Simulation summary

| crystal | symmetry | case | functional | remark | result |
|---|---|---|---|---|---|
| Cu(CH3N(CH2)CH2CH(CH3)O) adsorbed on Al/Cu-terminated θ-CuAl2(101) | - | - | r²SCAN+rVV10//rev-vdW-DF2 | the same calculation in rev-vdW-DF2 missed its lab check; the surface itself rearranges | energy of formation from Cu(s), CH4(g), NH3(g), H2O(g) and H2(g) 3.49 eV |
| luzonite Ga3AlAs4 | P-43m | Pd on Al's site, an ordered alloy | G0W0@r²SCAN + r²SCAN relaxation energies | less sure for a partly filled d or f shell; not converged with the cell's size; not checked against measurements | (+/0) level relative to the valence band maximum 0.34 eV |
| HfSiO4 | I41/amd | Ti_Hf-Vac_O, charge +1, spin 1/2, about Cs symmetry, nucleus: Si with 4 O at 1.63 to 1.65 Å, 3.56 Å from the atom with the most spin | DD-PBE0 on HSE06 geometries | the isotropic part lacks core polarization | ²⁹Si isotropic hyperfine coupling constant -6.23 MHz; ²⁹Si anisotropic HFCC A_aniso (A∥ = A_iso + 2A_aniso) -0.61 MHz |
| an O vacancy near the interface of HfO2/SiO2 on Si(001) | - | 0.1 Å into the amorphous SiO2 from interface 3, the second interface of SiO2 with HfO2, at a site bonded to 3 Hf | HSE06 | one site in one model; this method missed its lab check | defect level for the vertical transition from charge +1 to 0, measured from the silicon valence band edge 1.28 eV; ionic relaxation energy in charge state 0 after a vertical transition from charge state +1 0.92 eV; mass-weighted distortion ΔQ (+1/0) 4.7 amu^½ Å |
| pristine cobalt (0001) substrate | - | surface Co atom (bonded to 9 Co, and to Ti of the adsorbate; 0.1 Å below the adsorbate-free surface's top heavy atom; one of 2 alike) beside the adsorbed product of the step TiCl3* → TiCl2* + Cl* (earlier: TiCl4 dissociates at its bond to Cl), coverage = 1.19/nm2 | r²SCAN+rVV10 | the product may have lower forms | smallest bond length d(Co–Co) 2.36 Å; maximum Co–Co bond length 2.52 Å; length of the Co-Ti bond to the adsorbed species 2.27 Å |
| layered hexagonal GaN alloyed with Mg and Ge (25% and 25% of the cation sublattice, respectively), flat layers imposed | - | stress-free, Ga24Mg12Ge12N48 SQS supercell, one configuration | r2SCAN | the same calculation in HSE06 missed its lab check | calculated bandgap energy (counting any defect levels) 1.12 eV |
| baddeleyite (ZrO2) | - | Nb_Zr-Sr_Zr, charge 0, spin 1/2, about C1 symmetry, nucleus: O with 2 Zr at 2.04 to 2.10 Å, 1 O at 2.09 Å and 1 Sr at 2.38 Å, with the most spin | HSE06 | this charge is never the stable one | site-projected net spin of p character (PAW sphere) 0.463 electrons |
| wurtzite BeO | P63mc | B_O, q = -3, defect density 1×10²⁰ cm⁻³, without phonon-carrier scattering, orientational average | HSE06 (partly with r²SCAN force constants) + T-matrix and Boltzmann transport | the same calculation in r2SCAN missed its lab check on dopants that give free carriers; the defect's scattering is probably a little low | lattice thermal conductivity κ_L at 200 K 228 W m-1 K-1; lattice thermal conductivity κ_L at 400 K 117 W m-1 K-1; lattice thermal conductivity κ_L at 600 K 86.2 W m-1 K-1 |
| Mo3Si | Pm-3n | vacancy-assisted Li migration, Mo-site substitutional–vacancy pair, vacancy also on the Mo site | PBEsol on r²SCAN geometries | not checked against measurements | solute–vacancy binding enthalpy at 0 K (positive when the pair is bound) 0.19 eV |
| amorphous In-Zn oxide (In:Zn = 1:5) | - | In atom (with a share of the trapped electrons; neighbours O at 2.15, 2.22, 2.25 and 2.49 Å; nearest metal Zn at 2.61 Å; 2.44 Å from the defect) at an O vacancy holding one H (charge -1; as H on metal; the missing O was bonded to 2 In and 2 Zn; nearest metals Zn at 1.8 Å, In at 2.3 Å, In at 2.4 Å, Zn at 2.7 Å and Zn at 3.6 Å) | r2SCAN | such values missed their lab check, which had only other elements; a learned potential made the glass; it may ionize in a larger cell; metals trap two of the electrons, and in HSE06 such forms are almost never as stable as charge +1 | ¹¹⁵In NMR quadrupolar coupling parameter C_Q -325 MHz; quadrupolar asymmetry 0.63 |
| Al2Pt | Fm-3m | vacancy-assisted Ga migration, Al-site substitutional–vacancy pair, vacancy also on the Al site | optB86b-vdW on r²SCAN geometries | not checked against measurements | solute–vacancy binding enthalpy at 0 K (positive when the pair is bound) 0.07 eV |
| In adatom on Au(100) | - | - | transition-state theory on RPBE with r²SCAN+rVV10's prefactor | the same calculation in r2SCAN+rVV10 missed its lab check on barriers; the prefactor is assumed, and may be tenfold off | adatom-surface atom exchange rate per path at 25 °C 1.1e+09 s⁻¹; adatom-surface atom exchange rate per path at 100 °C 5.4e+09 s⁻¹; adatom-surface atom exchange rate per path at 250 °C 3.2e+10 s⁻¹; adatom-surface atom exchange rate per path at 400 °C 8.5e+10 s⁻¹ |
| bare Mo(110) | - | band of the bend of CH bonded to two C and two Mo (mixed with the bend of CH bonded to two C and Mo; C-C stretch of CH bonded to two C and two Mo; the 6th highest in wavenumber of 7 such; 2 modes per cell) at the reacting site after the step RuCp2 → Ru(C5H5)* + C5H5*, 1.1 nm² cell | rev-vdW-DF2 | such values missed their lab check in r2SCAN+rVV10; the product may have lower forms | intensity-weighted mean harmonic frequency 844 cm⁻¹ |
| (2×2)-O/Ru(0001), 0.25 ML in hcp hollow sites | - | band of the C-C stretch of CH bonded to two C and Pt (mixed with the bend of CH bonded to two C and Pt; C-C stretch of CH3 bonded to C; the highest in wavenumber of 3 such; one mode per cell) at the reacting site after the step Pt(MeCp)Me3 → Pt(MeCp)Me2* + Me*, cell covering 1.0 square nanometres | r²SCAN+rVV10 | the product may have lower forms | mean bond length ⟨r⟩ of the stretching bonds 1.423 Å; Cartesian IFC between the bonded atoms in the bond direction 27.2 eV/Å²; weight of the assigned motion in the band 42 % |
| amorphous GeSe | - | one He atom | transition-state theory on rev-vdW-DF2 on r²SCAN+rVV10 geometries | not checked against measurements; a learned potential made the glass; uncertain by an order of magnitude or more; a real film may be far more permeable | log10 of the permeability coefficient in mol/(m·s·Pa) at infinite dilution and 25 °C, median over 5 simulation cells -25.2; log10 of the permeability coefficient in mol/(m·s·Pa) at infinite dilution and 200 °C, median over 5 simulation cells -20.8; log10 of the permeability coefficient in mol/(m·s·Pa) at infinite dilution and 400 °C, median over 5 simulation cells -18.6 |
| ClF3 adsorbed on low-cristobalite SiO2(101) with a surface F density of 4.9 nm⁻² | - | undissociated, 0.61 molecules/nm² | r²SCAN+rVV10 | - | shortest non-bonded adsorbate Cl to surface O distance 2.75 Å; largest-magnitude change in Cl-F bond length on adsorption (signed) 0.036 Å |
| InAlP2 | P-4m2 | Ba on Al's site | r²SCAN with HSE06 band edges | a further charge may be stable; this method missed its lab check | highest stable charge state 2 e; minimum stable charge q_min -1 e |
| gaseous Ta(OMe)5 | - | name: pentamethoxotantalum | binary-encounter-Bethe (BEB) theory on G0W0 levels//ωB97X-D3(BJ) | not checked against measurements | total electron ionization cross section at 70 eV 29.4 Å²; total electron ionization cross section at 100 eV 29.2 Å²; total electron ionization cross section at 200 eV 24.0 Å²; total electron ionization cross section at 500 eV 14.5 Å²; total electron ionization cross section at 1000 eV 8.85 Å² |
| reaction Cu(P(CH3)3)(acac)* + O* → Cu(P(CH3)3)* + CH3C(O)2CHC(CH3)O* on Cu(111) | - | acac: acetylacetonate | optB88-vdW//rev-vdW-DF2 | this method puts whole depositions too far uphill | energy change of the surface reaction, each species adsorbed on its own 0.70 eV |
| fluorinated monoclinic HfO2(001) surface with 7.6 bridging F atoms per nm² | - | surface Hf atom (bonded to 4 O and 2 F, and to O of the adsorbate; 1.0 Å below the adsorbate-free surface's top heavy atom) beside intact adsorbed iPrOH, coverage = 0.95/nm2 | HSE06 ΔSCF on r²SCAN+rVV10 geometries | its lab check passed, but had no case like this; one of several forms of this termination; the surface is metastable, as it has a lower form; less sure for a transition metal in a compound | ΔBE(Hf 4f7/2) vs. the substrate peak 0.14 eV |
| a free-standing (101) film of 6 cation layers cut from rutile (P42/mnm) TiO2 | - | 2×1 cell, with 1 × (O replaced by 2 Cl) on each face per 50 Å² cell | r²SCAN+rVV10 | not checked against measurements | mean interplanar spacing of cation planes 1 and 2 over both film surfaces, indexed from each surface inwards 2.456 Å; mean interplanar spacing of cation planes 2 and 3 over both film surfaces, indexed from each surface inwards 2.508 Å; mean interplanar spacing of cation planes 3 and 4 over both film surfaces, indexed from each surface inwards 2.475 Å |
| Mo_Ir at the Σ3 (111)[1-10] STGB in CsCl-type IrAl | - | one segregated atom for every 0.62 nm² of boundary | RPBE | not checked against measurements; the fracture surfaces are metastable | Rice-Wang change in work of separation per solute atom, solute at its most stable site on either fracture surface (negative if embrittling) -0.75 eV |
| gas-phase formation of TiCl4 and Al(CH3)Cl2 from Ti(CH3)Cl3 and AlCl3 via ligand exchange | - | - | transition-state theory with Eckart tunneling on ωB97M-V//ωB97X-D3(BJ) | not checked against measurements; overstated, as the saddle lies below the reactants | log₁₀ of the rate coefficient in cm³ molecule⁻¹ s⁻¹ at 100 °C in the high-pressure limit -15.3; log₁₀ of the rate coefficient in cm³ molecule⁻¹ s⁻¹ at 200 °C in the high-pressure limit -15.3; log₁₀ of the rate coefficient in cm³ molecule⁻¹ s⁻¹ at 300 °C in the high-pressure limit -15.2; log₁₀ of the rate coefficient in cm³ molecule⁻¹ s⁻¹ at 400 °C in the high-pressure limit -15.1 |
| TiSi | Pnma | P migration by the interstitial mechanism, in the fastest direction, along [010], under 1 bar each of PH3 and H2, as if the solution stayed dilute and no compound formed | RPBE + harmonic transition-state theory on rescaled r²SCAN geometries and vibrations | not checked against measurements | log₁₀ of the permeability Φ (atoms m⁻¹ s⁻¹) at 100 °C -35.3; log₁₀ of the permeability Φ (atoms m⁻¹ s⁻¹) at 400 °C -9.5; log₁₀ of the permeability Φ (atoms m⁻¹ s⁻¹) at 800 °C 2.5 |
| alpha-GaN | - | Be_Ga-Vac_N, charge +2, atom: N with 1 Be at 1.69 Å and 3 Ga at 1.95 to 1.98 Å, 1.7 Å from the defect | PBEsol ΔSCF on r²SCAN geometries | such values missed their lab check | ΔBE(N 1s) vs. defect-free bulk 0.42 eV |
| uncovered Ir(111) surface | - | reaction Ti(NMe2)4 → Ti(NMe2)3* + NMe2* (dissociative adsorption), cell cross-section 1.02 nm² parallel to the surface | r²SCAN+rVV10 | crowded by its periodic images; the saddle may be that of another motion | ΔZPE‡ (transition state minus adsorbed state) -0.06 eV; ZPE(TS) − ZPE(separated reactants) -0.03 eV |
| LaLuO3 perovskite | - | (110)-oriented film under +2% biaxial strain, Pnma phase, pseudocubic axes with a ≤ b | LDA | the same calculation in PBEsol on the r2SCAN+rVV10 structure missed its lab check | ε_∞ along a 4.71; ε_∞ along b 4.71; cc component of the high-frequency dielectric tensor ε_∞ 4.51 |
| hydroxyl-terminated alpha-Al2O3(0001) with 5.1 terminal and 5.1 bridging OH groups per square nanometer | - | N atom (in C4H13N2Si; bonded to 2 C and Si; accepting an H bond from O) of the adsorbed product of the step O-H* + SiH(NMe2)3 → O-SiH(NMe2)2* + HNMe2, coverage = 0.73/nm2 | r²SCAN+rVV10 | the product may have lower forms | r(N-C) 1.48 Å; r(N-Si) 1.78 Å; H···A hydrogen-bond length (accepted from O) 1.79 Å; height relative to the topmost heavy atom of the surface before adsorption 0.6 Å |
| a bilayer of GaSe-type Ga2SSe (S-Ga-Ga-Se from the bottom) on GaSe-type Ga2SSe (Se-Ga-Ga-S from the bottom) in AbbA AbbA stacking | - | sites lettered from the bottom, anions in capitals | r²SCAN+rVV10 | not checked against measurements | relative energy with respect to AbbA BccB stacking 70.01 meV per unit cell; vdW gap d_vdW (atomic plane to atomic plane) 3.839 Å |
| ZB GaAs | - | S_As-H_i, net magnetization 0 μB (q = +2), 1 μB (q = +1), metastable geometry for q = +1 | HSE06 + one-dimensional multiphonon theory | one charge is never the lowest (negative U); the pair isn't bound at some charges; such values missed their lab check badly, and real capture can be far faster | hole capture cross-section σ_p at room temperature via direct multiphonon emission, defect charge q = +1 before capture 3.1e-19 cm²; hole capture cross-section σ_p at 150 K via direct multiphonon emission, defect charge q = +1 before capture 4.3e-21 cm²; hole capture cross-section σ_p at 450 K via direct multiphonon emission, defect charge q = +1 before capture 2.6e-18 cm²; direct multiphonon hole capture coefficient at room temperature for the defect in charge state +1 4.8e-12 cm³/s; E_a of the hole-capture cross-section σ_p(T) around 300 K (initial charge state q = +1) 0.15 eV |
| atomic I adsorbed on Si-terminated C54-TiSi2(111) precovered with 1.7 C6H6 per nm² | - | 1.82 nm² of surface per periodic cell | r²SCAN+rVV10//rev-vdW-DF2 | the same calculation in rev-vdW-DF2 missed its lab check on clean surfaces | adsorbate binding energy (negative = attractive) -2.54 eV |
| reaction Hf(N(CH3)2)4(NH)* → Hf(HN(CH3)2)(N(CH3)2)3N* on Hf/N-terminated HfN(100) | - | - | RPBE//rev-vdW-DF2 | - | forward activation barrier from the adsorbed reactant 1.62 eV |